crystal & space group & system & functional & result \\
\hline
WTi$_2$VC$_4$ & R3m & - & optB88-vdW & electronic density of states near the Fermi level (within about 0.2 eV) 0.442 states/eV per atom \\
dititanium nitride & P6$_3$/mmc & - & r2SCAN & ρλ figure of merit for c-axis transport 6.390 10⁻¹⁶ Ω m² \\
HgZn$_3$S$_3$Se & R3m & - & Stillinger-Weber (force field) & stiffness matrix element C44 23.78 GPa; VRH Poisson's ratio 0.347; longitudinal wave speed c$_L$ in a polycrystal 4.683 km s⁻¹; transverse sound velocity v$_t$ of the polycrystalline aggregate 2.265 km s⁻¹; Debye temperature from elastic wave velocities 271.4 K \\
stannite Cu2ZnSiTe4 & I-42m & +1.2% biaxial strain in the (100) plane & PBEsol & mean atomic volume 26.2 A^3/atom \\
lead orthogermanate & P1 & on the lattice of SnPb2O4 & r2SCAN+rVV10 & minimum optical phonon frequency ω$_{min}$ at the Γ point (imaginary modes negative) 48.22 cm^-1 \\
MnRh$_2$Ga & Fm$\bar{3}$m & - & PBEsol & calculated bandgap energy 0.00 eV \\
Pt5Ga & Cmmm & - & r2SCAN & minimum optical phonon frequency ω$_{min}$ at the Γ point (imaginary modes negative) 82.65 cm^-1 \\
In$_4$B$_2$N$_4$AsP & Cm & - & r2SCAN & enthalpy of formation -0.18 eV per atom \\